First-principles data

Cd2ZnS2Te (Imm2), (010) surface, 4.2 Å film; SG4 (remark: doubtful: it includes the strain energy of another functional's geometry); γ_surf 0.27 J/m²